Computed values

Q: What does DFT-PBEsol give for Cu substituting for Mn in MnHg3Se4 in P-43m (1 in 4)?
A: The D(E) averaged from about 0.4 eV below to about 0.4 eV above EF is 0.194 states/eV per atom, the spin polarisation in the vicinity of the Fermi level is 70.66 %, the total magnetic moment per cell is 13.97 μB and the maximum local spin moment is 4.023 μB.

Q: What does LDA (VWN) give for Pd2 Ti1 in I4/mmm?
A: The D(E) averaged from about 0.4 eV below to about 0.4 eV above EF is 0.665 states/eV per atom.

Q: What does DFT-PBEsol give for TiSi2C3 in Imm2?
A: The formation energy is -0.10 eV/atom.

Q: What does r2SCAN+D3(BJ)-ATM give for a neutral B-on-Ga antisite in B1 Ga1 P2 in Pmc21 (32-atom cell, chemical potentials of the pure elements)?
A: The formation enthalpy is 0.52 eV.

Q: What does DFT-HSE06 give for substitutional Sn on the Si site in Mg2 O4 Si1 in Cmc21 (1 of 6 replaced)?
A: The substitution energy is 3.91 eV.

Q: What does DFT-HSE06 give for the Br4 Cl2 Ru1 Tl2(001) surface in C2/m (slab thickness = 5.8 Å)?
A: The calculated E_gap is 1.42 eV.

Q: What does DFT-r2SCAN give for the Nb1 Sc1 Si1(100) surface in P4/nmm (slab thickness = 9.6 Å)?
A: The electron work function is 3.73 eV.

Task: estimate the DFT-r2SCAN result for Ag substituting for Rh (site 2 of 3) in La2ScRh4Si3 in C222 (1 in 12).
Answer: D(E) averaged from about 0.4 eV below to about 0.4 eV above EF 0.592 states/eV per atom

Task: estimate the DFT-PBEsol result for a neutral Au-on-Sc antisite (next to 8 Au) in Au3 Pt1 Sc4 in Pmmm (simulation box of 32 atoms).
Answer: D(E) averaged from about 0.4 eV below to about 0.4 eV above EF 0.667 states/eV per atom

Q: What does DFT-HSE06 give for the Al1 Co6 Ga5(010) surface in Cmmm (slab thickness = 6.0 Å)?
A: The D(E) averaged from about 0.2 eV below to about 0.2 eV above EF is 0.351 states/eV per atom.

Task: estimate the HISS result for a neutral Ag-on-Zn antisite (14-fold site) in Ag1 Cu2 Zn3 in P4/mmm (simulation box of 24 atoms) (remark: doubtful).
Answer: D(E) averaged from about 0.4 eV below to about 0.4 eV above EF 0.190 states/eV per atom

Q: What does MS0 give for As3 Ga4 In4 Sb5 in Pmm2?
A: The calculated highest occupied to lowest unoccupied eigenvalue gap is 0.000 eV.

Q: What does DFT-HSE06 give for a neutral Zn vacancy (site 4 of 7) in Ca1 Pd1 Zn11 in P-1 (26-atom cell, chemical potentials of the pure elements) (remark: doubtful: it includes the strain energy of another functional's geometry)?
A: The formation enthalpy is 0.71 eV.

Q: What does DFT-r2SCAN give for the Cu1 Fe1 Sb1(100) surface in P4/nmm (slab thickness = 3.8 Å)?
A: The specific surface energy is 0.93 J/m².

Task: estimate the DFT-HSE06 result for the (100) surface of Mn2Fe5Al in I4/mmm (3.9 Å film).
Answer: calculated E_gap 0.00 eV

Task: estimate the DFT-PBEsol result for Hg1 Mg1 Te4 Zn2 in I-4.
Answer: harmonic average of the effective mass of holes over crystal directions 0.175 m_0, Voigt–Reuss–Hill shear modulus 17.35 GPa, Young's modulus (Voigt–Reuss–Hill average) 46.01 GPa, elastic constant C11 59.30 GPa, elastic constant C12 37.32 GPa and elastic constant C13 36.55 GPa